Computed values

1. Mo2TiZrSi4 [Pm]: TM (remark: doubtful: it includes the strain energy of another functional's geometry) E_form -0.66 eV/atom
2. Pb2TlRbCl6 [R3]: AM05 E_form -1.26 eV/atom
3. Ta2W5 [R-3m]: optB88-vdW (remark: doubtful: it includes the strain energy of another functional's geometry) E_form -0.09 eV/atom
4. Zr6PtBi2 [P-62m]: rev-vdW-DF2 (remark: doubtful: it includes the strain energy of another functional's geometry) E_form -0.54 eV/atom
5. Sc2MgSiO6 [R-3]: RPA@r²SCAN E_form -3.34 eV/atom
6. Cd4MgSSe4 [R3m]: GGA-PBEsol E_form -0.71 eV/atom
7. HgMg2O3 [P4_2/mmc]: HSE E_form -1.75 eV/atom
8. Zr4AgCu [Cmmm]: optPBE-vdW E_form -0.12 eV/atom
9. Cu3Pt2Y [Imm2]: r²SCAN+SOC E_form -0.58 eV/atom
10. ZnSrBa2S4 [Cmmm]: r²SCAN+rVV10 (remark: doubtful: it includes the strain energy of another functional's geometry) E_form -1.82 eV/atom
11. CuAgLaSc [F-43m]: PET-OMat-S (machine-learned potential) E_form -0.15 eV/atom
12. HfZrSe2Te2 [P2/m]: vdW-DF3-opt2 E_form -1.13 eV/atom